AuAsSe (P21/c) by r2SCAN => r2SCAN band gap without spin-orbit coupling 0.15 eV
C12H18N8O6 (P-1) by r2SCAN => r2SCAN band gap without spin-orbit coupling 3.10 eV